slab of Ge(110) whose top-layer atoms are each capped with one F, etch step (*Ge)(*GeF)2GeF + HF(g) → (*GeF)2GeF2 + *GeH (HF breaking the Ge-Ge back bond), 1.36 nm² cell by rev-vdW-DF2//r²SCAN+rVV10 (remark: r2SCAN+rVV10 missed its lab check on barriers) => barrier height ΔE‡ above the adsorbed pre-reaction complex 0.99 eV, ΔETS vs. isolated reactants 0.69 eV, reverse activation barrier 0.71 eV, Ea,overall (largest value of later-state energy minus earlier-state energy) 0.99 eV
adsorbate-free Co(0001), reaction Ni(CO)4 → Ni(CO)3* + CO* (dissociative adsorption), 0.84 nm² cell by rev-vdW-DF2//r²SCAN+rVV10 (remark: r2SCAN+rVV10 missed its lab check on barriers) => ΔE‡ (from the adsorbed state) 0.01 eV, energy of the transition state above the separated reactants -2.88 eV, barrier for the reverse reaction 0.29 eV
hydroxylated α-cristobalite SiO2(101) (single silanols, 4.9 OH/nm²), reaction O-H* + Al(iBu)3 → O-Al(iBu)2* + isobutane (first ligand exchange), 1.63 nm² cell by HSE06-D3(BJ)//r²SCAN+rVV10 (remark: r2SCAN+rVV10 missed its lab check on barriers) => intrinsic activation energy (adsorbed state to transition state) 0.52 eV, ΔETS (vs. separated reactants) -0.96 eV, activation barrier for the reverse reaction, starting from the adsorbed products 1.99 eV, overall activation energy (maximum energy increase from any state to any later state, including desorption) 0.52 eV
β-Si3N4 (0001) slab with 6.0 surface NH2 and 6.0 surface NH per square nanometer, etch step (*N)2(*NH)SiF + HF(g) → (*N)2SiF2···*NH2 (HF adding across the Si-N back bond (to *NH), with a neighbouring group of the surface as the proton's relay), 1.50 nm² cell by rev-vdW-DF2//r²SCAN+rVV10 (remark: r2SCAN+rVV10 missed its lab check on barriers; a higher saddle may lie on the way; other bonds change too) => barrier height measured from the adsorbed state 1.32 eV, ΔETS (relative to the separated reactants) 0.58 eV
2×1-reconstructed Si(001) with rebonded SB steps, otherwise H-terminated, reaction GeCl4(g) → GeCl3* + Cl* (dissociative adsorption) at the two atoms of the upper terrace's last dimer (bare Si and bare Si), 4.73 nm² cell by HSE06-D3(BJ)//r²SCAN+rVV10 (remark: r2SCAN+rVV10 missed its lab check on barriers) => ΔE‡ (from the adsorbed state) 0.17 eV, energy of the transition state above the separated reactants -0.35 eV, barrier for the reverse reaction 3.03 eV, overall kinetic barrier (largest cumulative energy climb between any state and a later one) 0.17 eV
otherwise clean AlN(10-10), reaction SiH4(g) + NH2* → NH(SiH3)* + H2(g) (exchange with a surface group; the two bonds swap partners) at a surface Al atom, a neighbouring N bears H, 1.23 nm² cell by ωB97M-V//r²SCAN+rVV10 (remark: not checked against measurements; other bonds change too) => ΔE‡ (from the adsorbed state) 1.72 eV, energy of the transition state above the separated reactants 1.11 eV, Ea,rev (from adsorbed products) 2.22 eV
hydroxylated α-Al2O3(0001), with 15.3 bridging OH per nm², reaction O-H* + (O)2SiH(NMe2)* → (O)3SiH* + HNMe2 (later ligand exchange; following O-H* + SiH(NMe2)3 → O-SiH(NMe2)2* + HNMe2 and then O-H* + O-SiH(NMe2)2* → (O)2SiH(NMe2)* + HNMe2; the grafted Si is bonded to two O of the surface), 1.37 nm² cell by rev-vdW-DF2//r²SCAN+rVV10 (remark: r2SCAN+rVV10 missed its lab check on barriers; a higher saddle may lie on the way) => reaction barrier 0.72 eV
Si0.5Ge0.5(100) with coadsorbed OH (on every dimer Si) and H (on every dimer Ge) in an alternating-side pattern along the row, etch step (*GeH)(*Si)2Si(OH) + HF(g) + HF(g) → (*GeH)(*Si)2SiF + HF(g) + H2O(g) (HF replacing OH, with a second HF as the proton's relay), at the Si that starts bonded to O at 1.66, Si at 2.35, Si at 2.36 and Ge at 2.47 Å, whose 1.66 Å bond breaks, 1.22 nm² cell by r²SCAN+rVV10 (remark: this method missed its lab check on barriers; one random arrangement of the alloy) => barrier height ΔE‡ above the adsorbed pre-reaction complex 0.91 eV, ΔETS vs. isolated reactants -0.55 eV, Ea,rev (from adsorbed products) 0.71 eV, overall activation energy (maximum energy rise from any state to any later state, desorption included) 1.06 eV
hydroxylated HfO2(-111) (monoclinic) with 2.3 terminal OH, 2.3 bridging OH and 2.3 H2O per square nanometre, reaction O-H* + GaMe3 → O-GaMe2* + CH4 (first ligand exchange), 1.31 nm² cell by r²SCAN+rVV10 (remark: this method missed its lab check on barriers; other bonds change too) => ΔE‡ (from the adsorbed state) 0.72 eV, overall activation energy, largest rise from any state to a later one, with desorption included 0.72 eV